DFT results

| Crystal | Symmetry | Method | Result |
|---|---|---|---|
| Ni5 Sn1 Y12 | Immm | r2SCAN meta-GGA | unscreened Drude plasma frequency ħω_p 1.68 eV; minimum principal-axis bare plasma energy ħω_p,min 1.63 eV; lowest plasmon energy 12.68 eV; solar absorptivity of the opaque material 45 %; daylight transmission at 10 nm thickness 27 %; spectral extent of optical hyperbolicity 0.00 eV |
| B1 Ni6 Si1 Y2 | R-3m | r2SCAN meta-GGA | unscreened Drude plasma frequency ħω_p 2.52 eV; lowest plasmon energy 15.04 eV; negative of the ratio of the real to the imaginary part of the permittivity at 633 nm 0.48; solar absorptivity of the opaque material 38 %; daylight transmission at 10 nm thickness 33 %; spectral extent of optical hyperbolicity 0.00 eV |
| CaPt4Si2 | P42/mnm | r2SCAN meta-GGA | unscreened Drude plasma frequency ħω_p 4.07 eV; minimum principal-axis bare plasma energy ħω_p,min 3.24 eV; lowest plasmon energy 15.22 eV; solar absorptivity of the opaque material 42 %; daylight transmission at 10 nm thickness 22 %; spectral extent of optical hyperbolicity 0.00 eV |
| Au2 Mg3 Pt1 Y3 | P-62m | r2SCAN meta-GGA | unscreened Drude plasma frequency ħω_p 3.76 eV; minimum principal-axis bare plasma energy ħω_p,min 3.08 eV; lowest plasmon energy 11.38 eV; negative of the ratio of the real to the imaginary part of the permittivity at 633 nm 0.33; solar absorptivity of the opaque material 36 %; daylight transmission at 10 nm thickness 28 % |
| C2 P1 Si1 V4 | P-6m2 | r2SCAN meta-GGA | unscreened Drude plasma frequency ħω_p 4.07 eV; minimum principal-axis bare plasma energy ħω_p,min 3.83 eV; lowest plasmon energy 19.39 eV; negative of the ratio of the real to the imaginary part of the permittivity at 633 nm 0.01; solar absorptivity of the opaque material 45 %; daylight transmission at 10 nm thickness 26 % |
| Ta5Sb | Cmmm | r2SCAN meta-GGA | unscreened Drude plasma frequency ħω_p 3.89 eV; minimum principal-axis bare plasma energy ħω_p,min 3.27 eV; lowest plasmon energy 20.95 eV; negative of the ratio of the real to the imaginary part of the permittivity at 633 nm 0.05; solar absorptivity of the opaque material 42 %; daylight transmission at 10 nm thickness 20 % |
| B4 Be2 Zr3 | C2/m | r2SCAN meta-GGA | unscreened Drude plasma frequency ħω_p 4.93 eV; minimum principal-axis bare plasma energy ħω_p,min 4.66 eV; lowest plasmon energy 19.69 eV; solar absorptivity of the opaque material 48 %; daylight transmission at 10 nm thickness 38 %; spectral extent of optical hyperbolicity 0.00 eV |
| Ta1 Ti1 Zn1 | Cmme | r2SCAN meta-GGA | unscreened Drude plasma frequency ħω_p 4.59 eV; minimum principal-axis bare plasma energy ħω_p,min 3.41 eV; lowest plasmon energy 17.69 eV; negative of the ratio of the real to the imaginary part of the permittivity at 633 nm 0.05; solar absorptivity of the opaque material 37 %; daylight transmission at 10 nm thickness 24 % |
| Ag1 Bi4 La2 | P-4m2 | r2SCAN+rVV10 | unscreened Drude plasma frequency ħω_p 4.60 eV; minimum principal-axis bare plasma energy ħω_p,min 2.27 eV; lowest plasmon energy 12.59 eV; solar absorptivity of the opaque material 44 %; daylight transmission at 10 nm thickness 34 %; spectral extent of optical hyperbolicity 0.00 eV |
| Ir2 Rh3 V3 | Immm | r2SCAN meta-GGA | unscreened Drude plasma frequency ħω_p 4.66 eV; minimum principal-axis bare plasma energy ħω_p,min 3.33 eV; negative of the ratio of the real to the imaginary part of the permittivity at 633 nm 0.00; solar absorptivity of the opaque material 32 %; daylight transmission at 10 nm thickness 8 %; spectral extent of optical hyperbolicity 0.00 eV |
| Pd1 Rh5 Ti3 | P6_3/mcm | r2SCAN meta-GGA | unscreened Drude plasma frequency ħω_p 3.14 eV; minimum principal-axis bare plasma energy ħω_p,min 2.77 eV; lowest plasmon energy 9.96 eV; solar absorptivity of the opaque material 41 %; daylight transmission at 10 nm thickness 10 %; spectral extent of optical hyperbolicity 0.00 eV |
| Au1 Ba2 In2 | Amm2 | r2SCAN meta-GGA | unscreened Drude plasma frequency ħω_p 3.61 eV; minimum principal-axis bare plasma energy ħω_p,min 2.20 eV; lowest plasmon energy 9.50 eV; negative of the ratio of the real to the imaginary part of the permittivity at 633 nm 0.22; solar absorptivity of the opaque material 42 %; daylight transmission at 10 nm thickness 39 % |